Calculated properties

1. In2AlSb3 (I-4m2), temperature: 300, mass of: In, mass: 69.7: Boltzmann equation in r²SCAN+rVV10, with In's mass set to 69.7 r2SCAN Boltzmann-transport lattice thermal conductivity κ_lat at 300 K, averaged over x, y and z, with the mass of one element artificially changed 17.40 W/(m K), lattice thermal conductivity along the most conductive direction at 300 K (BTE, r2SCAN, atomic mass of one element changed) 19.98 W/(m K), minimum over directions of the lattice thermal conductivity κl at 300 K from r2SCAN Boltzmann transport with mass substitution on one element 12.24 W/(m K), ratio of κph along the most conductive direction to that along the least conductive at 300 K with one element assigned a different mass (Boltzmann transport, r²SCAN meta-GGA) 1.63, direction-averaged κL at 300 K without isotope scattering (r2SCAN phonon BTE, modified atomic mass for one element) 17.58 W/(m K), mean relative phonon linewidth at 300 K (BTE, r2SCAN, one element's mass changed) 0.55 %
2. monoclinic LaVN3 (No. 12), temperature: 300, grain: 20, mass of: V, mass: 180.9: Boltzmann equation in r²SCAN, with V's mass set to 180.9 r2SCAN Boltzmann-transport lattice thermal conductivity κ_lat at 300 K, averaged over x, y and z, with the mass of one element artificially changed 1.77 W/(m K), lattice thermal conductivity along the most conductive direction at 300 K (BTE, r2SCAN, atomic mass of one element changed) 2.03 W/(m K), minimum over directions of the lattice thermal conductivity κl at 300 K from r2SCAN Boltzmann transport with mass substitution on one element 1.50 W/(m K), ratio of κph along the most conductive direction to that along the least conductive at 300 K with one element assigned a different mass (Boltzmann transport, r²SCAN meta-GGA) 1.35, direction-averaged κL at 300 K without isotope scattering (r2SCAN phonon BTE, modified atomic mass for one element) 1.77 W/(m K), mean relative phonon linewidth at 300 K (BTE, r2SCAN, one element's mass changed) 6.42 %
3. Ag2BeSnTe4 (I-4), temperature: 300, mass of: Te, mass: 32.1: Boltzmann equation in r²SCAN, with Te's mass set to 32.1 r2SCAN Boltzmann-transport lattice thermal conductivity κ_lat at 300 K, averaged over x, y and z, with the mass of one element artificially changed 1.79 W/(m K), lattice thermal conductivity along the most conductive direction at 300 K (BTE, r2SCAN, atomic mass of one element changed) 1.85 W/(m K), minimum over directions of the lattice thermal conductivity κl at 300 K from r2SCAN Boltzmann transport with mass substitution on one element 1.66 W/(m K), ratio of κph along the most conductive direction to that along the least conductive at 300 K with one element assigned a different mass (Boltzmann transport, r²SCAN meta-GGA) 1.11, direction-averaged κL at 300 K without isotope scattering (r2SCAN phonon BTE, modified atomic mass for one element) 1.80 W/(m K), mean relative phonon linewidth at 300 K (BTE, r2SCAN, one element's mass changed) 3.46 %
4. monoclinic Mg2CdSe3 (No. 9), temperature: 300, grain: 20, mass of: Mg, mass: 112.4: Boltzmann equation in r²SCAN+rVV10, with Mg's mass set to 112.4 r2SCAN Boltzmann-transport lattice thermal conductivity κ_lat at 300 K, averaged over x, y and z, with the mass of one element artificially changed 7.76 W/(m K), lattice thermal conductivity along the most conductive direction at 300 K (BTE, r2SCAN, atomic mass of one element changed) 8.24 W/(m K), minimum over directions of the lattice thermal conductivity κl at 300 K from r2SCAN Boltzmann transport with mass substitution on one element 7.35 W/(m K), ratio of κph along the most conductive direction to that along the least conductive at 300 K with one element assigned a different mass (Boltzmann transport, r²SCAN meta-GGA) 1.12, direction-averaged κL at 300 K without isotope scattering (r2SCAN phonon BTE, modified atomic mass for one element) 7.96 W/(m K), mean relative phonon linewidth at 300 K (BTE, r2SCAN, one element's mass changed) 1.87 %
5. tetragonal Lu2WO6 (No. 136), temperature: 300, mass of: W, mass: 127.6: Boltzmann equation in r²SCAN, with W's mass set to 127.6 r2SCAN Boltzmann-transport lattice thermal conductivity κ_lat at 300 K, averaged over x, y and z, with the mass of one element artificially changed 10.50 W/(m K), lattice thermal conductivity along the most conductive direction at 300 K (BTE, r2SCAN, atomic mass of one element changed) 11.08 W/(m K), minimum over directions of the lattice thermal conductivity κl at 300 K from r2SCAN Boltzmann transport with mass substitution on one element 10.20 W/(m K), ratio of κph along the most conductive direction to that along the least conductive at 300 K with one element assigned a different mass (Boltzmann transport, r²SCAN meta-GGA) 1.09, direction-averaged κL at 300 K without isotope scattering (r2SCAN phonon BTE, modified atomic mass for one element) 10.55 W/(m K), mean relative phonon linewidth at 300 K (BTE, r2SCAN, one element's mass changed) 1.99 %
6. Ba3Ga4O9 (P-1), temperature: 300, mass of: Ba, mass: 87.6: Boltzmann equation in r²SCAN, with Ba's mass set to 87.6 r2SCAN Boltzmann-transport lattice thermal conductivity κ_lat at 300 K, averaged over x, y and z, with the mass of one element artificially changed 1.70 W/(m K), lattice thermal conductivity along the most conductive direction at 300 K (BTE, r2SCAN, atomic mass of one element changed) 1.94 W/(m K), minimum over directions of the lattice thermal conductivity κl at 300 K from r2SCAN Boltzmann transport with mass substitution on one element 1.55 W/(m K), ratio of κph along the most conductive direction to that along the least conductive at 300 K with one element assigned a different mass (Boltzmann transport, r²SCAN meta-GGA) 1.25, direction-averaged κL at 300 K without isotope scattering (r2SCAN phonon BTE, modified atomic mass for one element) 1.70 W/(m K), mean relative phonon linewidth at 300 K (BTE, r2SCAN, one element's mass changed) 3.17 %
7. orthorhombic barium digermanate (BaGe2O5) (No. 64), temperature: 300, mass of: Ba, mass: 40.1: Boltzmann equation in r²SCAN, with Ba's mass set to 40.1 r2SCAN Boltzmann-transport lattice thermal conductivity κ_lat at 300 K, averaged over x, y and z, with the mass of one element artificially changed 5.71 W/(m K), lattice thermal conductivity along the most conductive direction at 300 K (BTE, r2SCAN, atomic mass of one element changed) 7.64 W/(m K), minimum over directions of the lattice thermal conductivity κl at 300 K from r2SCAN Boltzmann transport with mass substitution on one element 2.71 W/(m K), ratio of κph along the most conductive direction to that along the least conductive at 300 K with one element assigned a different mass (Boltzmann transport, r²SCAN meta-GGA) 2.82, direction-averaged κL at 300 K without isotope scattering (r2SCAN phonon BTE, modified atomic mass for one element) 5.76 W/(m K), mean relative phonon linewidth at 300 K (BTE, r2SCAN, one element's mass changed) 1.55 %
8. LiAlTe2 (I-42d), temperature: 300, mass of: Li, mass: 39.0: Boltzmann equation in r²SCAN, with Li's mass set to 39 r2SCAN Boltzmann-transport lattice thermal conductivity κ_lat at 300 K, averaged over x, y and z, with the mass of one element artificially changed 5.06 W/(m K), lattice thermal conductivity along the most conductive direction at 300 K (BTE, r2SCAN, atomic mass of one element changed) 5.93 W/(m K), minimum over directions of the lattice thermal conductivity κl at 300 K from r2SCAN Boltzmann transport with mass substitution on one element 4.62 W/(m K), ratio of κph along the most conductive direction to that along the least conductive at 300 K with one element assigned a different mass (Boltzmann transport, r²SCAN meta-GGA) 1.28, direction-averaged κL at 300 K without isotope scattering (r2SCAN phonon BTE, modified atomic mass for one element) 5.18 W/(m K), mean relative phonon linewidth at 300 K (BTE, r2SCAN, one element's mass changed) 1.05 %
9. Zn3BeO4 (I-42m), temperature: 300, mass of: O, mass: 79.0: Boltzmann equation in r²SCAN, with O's mass set to 79 r2SCAN Boltzmann-transport lattice thermal conductivity κ_lat at 300 K, averaged over x, y and z, with the mass of one element artificially changed 22.07 W/(m K), lattice thermal conductivity along the most conductive direction at 300 K (BTE, r2SCAN, atomic mass of one element changed) 23.00 W/(m K), minimum over directions of the lattice thermal conductivity κl at 300 K from r2SCAN Boltzmann transport with mass substitution on one element 20.21 W/(m K), ratio of κph along the most conductive direction to that along the least conductive at 300 K with one element assigned a different mass (Boltzmann transport, r²SCAN meta-GGA) 1.14, direction-averaged κL at 300 K without isotope scattering (r2SCAN phonon BTE, modified atomic mass for one element) 22.68 W/(m K), mean relative phonon linewidth at 300 K (BTE, r2SCAN, one element's mass changed) 0.55 %
10. tetragonal double perovskite barium yttrium tantalate, temperature: 300, mass of: Ba, mass: 87.6: Boltzmann equation in r²SCAN, with Ba's mass set to 87.6 r2SCAN Boltzmann-transport lattice thermal conductivity κ_lat at 300 K, averaged over x, y and z, with the mass of one element artificially changed 2.40 W/(m K), lattice thermal conductivity along the most conductive direction at 300 K (BTE, r2SCAN, atomic mass of one element changed) 2.46 W/(m K), minimum over directions of the lattice thermal conductivity κl at 300 K from r2SCAN Boltzmann transport with mass substitution on one element 2.36 W/(m K), ratio of κph along the most conductive direction to that along the least conductive at 300 K with one element assigned a different mass (Boltzmann transport, r²SCAN meta-GGA) 1.04, direction-averaged κL at 300 K without isotope scattering (r2SCAN phonon BTE, modified atomic mass for one element) 2.40 W/(m K), mean relative phonon linewidth at 300 K (BTE, r2SCAN, one element's mass changed) 4.30 %
11. rhombohedral ordered AlAs0.5P0.5 (No. 160), temperature: 300, mass of: Al, mass: 69.7: Boltzmann equation in r²SCAN, with Al's mass set to 69.7 r2SCAN Boltzmann-transport lattice thermal conductivity κ_lat at 300 K, averaged over x, y and z, with the mass of one element artificially changed 47.34 W/(m K), lattice thermal conductivity along the most conductive direction at 300 K (BTE, r2SCAN, atomic mass of one element changed) 48.89 W/(m K), minimum over directions of the lattice thermal conductivity κl at 300 K from r2SCAN Boltzmann transport with mass substitution on one element 44.22 W/(m K), ratio of κph along the most conductive direction to that along the least conductive at 300 K with one element assigned a different mass (Boltzmann transport, r²SCAN meta-GGA) 1.11, direction-averaged κL at 300 K without isotope scattering (r2SCAN phonon BTE, modified atomic mass for one element) 47.34 W/(m K), mean relative phonon linewidth at 300 K (BTE, r2SCAN, one element's mass changed) 0.50 %
12. LiCuO (I4/mmm), temperature: 300, mass of: Li, mass: 23.0: Boltzmann equation in r²SCAN, with Li's mass set to 23 r2SCAN Boltzmann-transport lattice thermal conductivity κ_lat at 300 K, averaged over x, y and z, with the mass of one element artificially changed 6.15 W/(m K), lattice thermal conductivity along the most conductive direction at 300 K (BTE, r2SCAN, atomic mass of one element changed) 6.25 W/(m K), minimum over directions of the lattice thermal conductivity κl at 300 K from r2SCAN Boltzmann transport with mass substitution on one element 6.11 W/(m K), ratio of κph along the most conductive direction to that along the least conductive at 300 K with one element assigned a different mass (Boltzmann transport, r²SCAN meta-GGA) 1.02, direction-averaged κL at 300 K without isotope scattering (r2SCAN phonon BTE, modified atomic mass for one element) 6.27 W/(m K), mean relative phonon linewidth at 300 K (BTE, r2SCAN, one element's mass changed) 1.96 %
13. orthorhombic BaCaMgBi2 (No. 36), temperature: 300, mass of: Bi, mass: 74.9: Boltzmann equation in r²SCAN+rVV10, with Bi's mass set to 74.9 r2SCAN Boltzmann-transport lattice thermal conductivity κ_lat at 300 K, averaged over x, y and z, with the mass of one element artificially changed 1.85 W/(m K), lattice thermal conductivity along the most conductive direction at 300 K (BTE, r2SCAN, atomic mass of one element changed) 2.31 W/(m K), minimum over directions of the lattice thermal conductivity κl at 300 K from r2SCAN Boltzmann transport with mass substitution on one element 1.53 W/(m K), ratio of κph along the most conductive direction to that along the least conductive at 300 K with one element assigned a different mass (Boltzmann transport, r²SCAN meta-GGA) 1.51, direction-averaged κL at 300 K without isotope scattering (r2SCAN phonon BTE, modified atomic mass for one element) 1.86 W/(m K), mean relative phonon linewidth at 300 K (BTE, r2SCAN, one element's mass changed) 1.60 %
14. Al2SbP (R3m), temperature: 300, mass of: Al, mass: 69.7: Boltzmann equation in r²SCAN, with Al's mass set to 69.7 r2SCAN Boltzmann-transport lattice thermal conductivity κ_lat at 300 K, averaged over x, y and z, with the mass of one element artificially changed 27.82 W/(m K), lattice thermal conductivity along the most conductive direction at 300 K (BTE, r2SCAN, atomic mass of one element changed) 29.05 W/(m K), minimum over directions of the lattice thermal conductivity κl at 300 K from r2SCAN Boltzmann transport with mass substitution on one element 25.35 W/(m K), ratio of κph along the most conductive direction to that along the least conductive at 300 K with one element assigned a different mass (Boltzmann transport, r²SCAN meta-GGA) 1.15, direction-averaged κL at 300 K without isotope scattering (r2SCAN phonon BTE, modified atomic mass for one element) 28.10 W/(m K), mean relative phonon linewidth at 300 K (BTE, r2SCAN, one element's mass changed) 0.66 %
15. tetragonal BaCu2O2 (No. 141), temperature: 300, mass of: O, mass: 64.0: Boltzmann equation in r²SCAN, with O's mass set to 64 r2SCAN Boltzmann-transport lattice thermal conductivity κ_lat at 300 K, averaged over x, y and z, with the mass of one element artificially changed 2.32 W/(m K), lattice thermal conductivity along the most conductive direction at 300 K (BTE, r2SCAN, atomic mass of one element changed) 2.66 W/(m K), minimum over directions of the lattice thermal conductivity κl at 300 K from r2SCAN Boltzmann transport with mass substitution on one element 1.66 W/(m K), ratio of κph along the most conductive direction to that along the least conductive at 300 K with one element assigned a different mass (Boltzmann transport, r²SCAN meta-GGA) 1.60, direction-averaged κL at 300 K without isotope scattering (r2SCAN phonon BTE, modified atomic mass for one element) 2.33 W/(m K), mean relative phonon linewidth at 300 K (BTE, r2SCAN, one element's mass changed) 2.85 %
16. trigonal ZrTi3In2N2 (No. 156), temperature: 300, mass of: Zr, mass: 47.9: Boltzmann equation in r²SCAN, with Zr's mass set to 47.9 (remark: without scattering by electrons; metallic, and in good metals electrons carry most of the heat; the lattice part leaves out scattering by electrons, so may be too high) r2SCAN Boltzmann-transport lattice thermal conductivity κ_lat at 300 K, averaged over x, y and z, with the mass of one element artificially changed 15.91 W/(m K), lattice thermal conductivity along the most conductive direction at 300 K (BTE, r2SCAN, atomic mass of one element changed) 19.95 W/(m K), minimum over directions of the lattice thermal conductivity κl at 300 K from r2SCAN Boltzmann transport with mass substitution on one element 7.82 W/(m K), ratio of κph along the most conductive direction to that along the least conductive at 300 K with one element assigned a different mass (Boltzmann transport, r²SCAN meta-GGA) 2.55, direction-averaged κL at 300 K without isotope scattering (r2SCAN phonon BTE, modified atomic mass for one element) 16.30 W/(m K), r2SCAN phonon thermal conductivity in the a direction at 300 K from Boltzmann transport theory with one element's mass artificially altered 19.95 W/(m K)
17. tetragonal V8O (No. 136), temperature: 300, mass of: O, mass: 200.0: Boltzmann equation in r²SCAN, with O's mass set to 200 (remark: without scattering by electrons; metallic, and in good metals electrons carry most of the heat; the lattice part leaves out scattering by electrons, so may be too high) r2SCAN Boltzmann-transport lattice thermal conductivity κ_lat at 300 K, averaged over x, y and z, with the mass of one element artificially changed 16.55 W/(m K), lattice thermal conductivity along the most conductive direction at 300 K (BTE, r2SCAN, atomic mass of one element changed) 24.33 W/(m K), minimum over directions of the lattice thermal conductivity κl at 300 K from r2SCAN Boltzmann transport with mass substitution on one element 12.66 W/(m K), ratio of κph along the most conductive direction to that along the least conductive at 300 K with one element assigned a different mass (Boltzmann transport, r²SCAN meta-GGA) 1.92, direction-averaged κL at 300 K without isotope scattering (r2SCAN phonon BTE, modified atomic mass for one element) 16.57 W/(m K), r2SCAN phonon thermal conductivity in the a direction at 300 K from Boltzmann transport theory with one element's mass artificially altered 12.66 W/(m K)
18. monoclinic ordered BeTe0.6Se0.4 (No. 5), temperature: 300, mass of: Be, mass: 112.4: Boltzmann equation in r²SCAN+rVV10, with Be's mass set to 112.4 r2SCAN Boltzmann-transport lattice thermal conductivity κ_lat at 300 K, averaged over x, y and z, with the mass of one element artificially changed 17.24 W/(m K), lattice thermal conductivity along the most conductive direction at 300 K (BTE, r2SCAN, atomic mass of one element changed) 18.11 W/(m K), minimum over directions of the lattice thermal conductivity κl at 300 K from r2SCAN Boltzmann transport with mass substitution on one element 16.56 W/(m K), ratio of κph along the most conductive direction to that along the least conductive at 300 K with one element assigned a different mass (Boltzmann transport, r²SCAN meta-GGA) 1.09, direction-averaged κL at 300 K without isotope scattering (r2SCAN phonon BTE, modified atomic mass for one element) 17.43 W/(m K), mean relative phonon linewidth at 300 K (BTE, r2SCAN, one element's mass changed) 0.68 %
19. tetragonal ordered Mg0.5Hg0.5Te (No. 122), temperature: 300, mass of: Mg, mass: 200.6: Boltzmann equation in r²SCAN+rVV10, with Mg's mass set to 200.6 r2SCAN Boltzmann-transport lattice thermal conductivity κ_lat at 300 K, averaged over x, y and z, with the mass of one element artificially changed 0.93 W/(m K), lattice thermal conductivity along the most conductive direction at 300 K (BTE, r2SCAN, atomic mass of one element changed) 0.96 W/(m K), minimum over directions of the lattice thermal conductivity κl at 300 K from r2SCAN Boltzmann transport with mass substitution on one element 0.91 W/(m K), ratio of κph along the most conductive direction to that along the least conductive at 300 K with one element assigned a different mass (Boltzmann transport, r²SCAN meta-GGA) 1.06, direction-averaged κL at 300 K without isotope scattering (r2SCAN phonon BTE, modified atomic mass for one element) 0.93 W/(m K), mean relative phonon linewidth at 300 K (BTE, r2SCAN, one element's mass changed) 3.50 %
20. cubic ordered Mg0.75Cd0.25Se (No. 215), temperature: 300, grain: 20, mass of: Mg, mass: 112.4: Boltzmann equation in r²SCAN+rVV10, with Mg's mass set to 112.4 r2SCAN Boltzmann-transport lattice thermal conductivity κ_lat at 300 K, averaged over x, y and z, with the mass of one element artificially changed 10.28 W/(m K), lattice thermal conductivity along the most conductive direction at 300 K (BTE, r2SCAN, atomic mass of one element changed) 10.28 W/(m K), minimum over directions of the lattice thermal conductivity κl at 300 K from r2SCAN Boltzmann transport with mass substitution on one element 10.28 W/(m K), ratio of κph along the most conductive direction to that along the least conductive at 300 K with one element assigned a different mass (Boltzmann transport, r²SCAN meta-GGA) 1.00, direction-averaged κL at 300 K without isotope scattering (r2SCAN phonon BTE, modified atomic mass for one element) 10.68 W/(m K), mean relative phonon linewidth at 300 K (BTE, r2SCAN, one element's mass changed) 1.64 %
21. trigonal BiGeTe3 (No. 162), temperature: 300, mass of: Ge, mass: 184.0: Boltzmann equation in r²SCAN+D4, with Ge's mass set to 184 r2SCAN Boltzmann-transport lattice thermal conductivity κ_lat at 300 K, averaged over x, y and z, with the mass of one element artificially changed 1.98 W/(m K), lattice thermal conductivity along the most conductive direction at 300 K (BTE, r2SCAN, atomic mass of one element changed) 2.63 W/(m K), minimum over directions of the lattice thermal conductivity κl at 300 K from r2SCAN Boltzmann transport with mass substitution on one element 0.69 W/(m K), ratio of κph along the most conductive direction to that along the least conductive at 300 K with one element assigned a different mass (Boltzmann transport, r²SCAN meta-GGA) 3.80, direction-averaged κL at 300 K without isotope scattering (r2SCAN phonon BTE, modified atomic mass for one element) 2.00 W/(m K), mean relative phonon linewidth at 300 K (BTE, r2SCAN, one element's mass changed) 1.58 %
22. scheelite calcium tungstate, temperature: 300, mass of: Ca, mass: 87.6: Boltzmann equation in r²SCAN, with Ca's mass set to 87.6 r2SCAN Boltzmann-transport lattice thermal conductivity κ_lat at 300 K, averaged over x, y and z, with the mass of one element artificially changed 2.81 W/(m K), lattice thermal conductivity along the most conductive direction at 300 K (BTE, r2SCAN, atomic mass of one element changed) 2.86 W/(m K), minimum over directions of the lattice thermal conductivity κl at 300 K from r2SCAN Boltzmann transport with mass substitution on one element 2.72 W/(m K), ratio of κph along the most conductive direction to that along the least conductive at 300 K with one element assigned a different mass (Boltzmann transport, r²SCAN meta-GGA) 1.05, direction-averaged κL at 300 K without isotope scattering (r2SCAN phonon BTE, modified atomic mass for one element) 2.82 W/(m K), mean relative phonon linewidth at 300 K (BTE, r2SCAN, one element's mass changed) 2.67 %
23. trigonal CaBe2As2 (No. 164), temperature: 300, mass of: Be, mass: 24.3: Boltzmann equation in r²SCAN, with Be's mass set to 24.3 r2SCAN Boltzmann-transport lattice thermal conductivity κ_lat at 300 K, averaged over x, y and z, with the mass of one element artificially changed 14.04 W/(m K), lattice thermal conductivity along the most conductive direction at 300 K (BTE, r2SCAN, atomic mass of one element changed) 16.73 W/(m K), minimum over directions of the lattice thermal conductivity κl at 300 K from r2SCAN Boltzmann transport with mass substitution on one element 8.66 W/(m K), ratio of κph along the most conductive direction to that along the least conductive at 300 K with one element assigned a different mass (Boltzmann transport, r²SCAN meta-GGA) 1.93, direction-averaged κL at 300 K without isotope scattering (r2SCAN phonon BTE, modified atomic mass for one element) 14.17 W/(m K), mean relative phonon linewidth at 300 K (BTE, r2SCAN, one element's mass changed) 0.72 %
24. tetragonal Cu3Ga3SiTe8 (No. 81), temperature: 300, mass of: Te, mass: 79.0: Boltzmann equation in r²SCAN, with Te's mass set to 79 r2SCAN Boltzmann-transport lattice thermal conductivity κ_lat at 300 K, averaged over x, y and z, with the mass of one element artificially changed 6.21 W/(m K), lattice thermal conductivity along the most conductive direction at 300 K (BTE, r2SCAN, atomic mass of one element changed) 6.39 W/(m K), minimum over directions of the lattice thermal conductivity κl at 300 K from r2SCAN Boltzmann transport with mass substitution on one element 6.12 W/(m K), ratio of κph along the most conductive direction to that along the least conductive at 300 K with one element assigned a different mass (Boltzmann transport, r²SCAN meta-GGA) 1.04, direction-averaged κL at 300 K without isotope scattering (r2SCAN phonon BTE, modified atomic mass for one element) 6.28 W/(m K), mean relative phonon linewidth at 300 K (BTE, r2SCAN, one element's mass changed) 1.32 %